Simulation summary

## cubic Rh in Fm-3m, [1-10] step on the (110) surface, unreconstructed, one layer high, from the vicinal (7 7 -1) surface with terraces 13.2 Å wide
RPBE on rescaled PBEsol geometries results
remark: rough, as it depends on the slab's thickness; such dipoles came out smaller than the few measured ones
step dipole per period along the edge (positive values lower the work function): -0.069 D

## Ir in Fm-3m, step along [1-12] on the (110) surface, unreconstructed, one layer high, from the vicinal (5 3 -1) surface with terraces 4.4 Å wide
PBEsol results
remark: rough, as it depends on the slab's thickness; such dipoles came out smaller than the few measured ones
step dipole per period along the edge (positive values lower the work function): -0.052 D